First-principles data

Within r²SCAN, orthorhombic MgSi2B12 (Imma) is found to have a modulus of rigidity (G) of 124 GPa and a Young's modulus E of 300 GPa.
orthorhombic VAlMgO4 (Imma) was studied in r²SCAN, where its net magnetization equals 0.00 μ_B/atom.
The (10-11) surface of BaAuAs (P63/mmc) was studied in r²SCAN, where its E_surf equals 0.68 J m⁻².
Within r²SCAN, cubic Ni17Co16Lu15 (F-43m) is found to have an atomic volume of 14.4 Å^3/atom.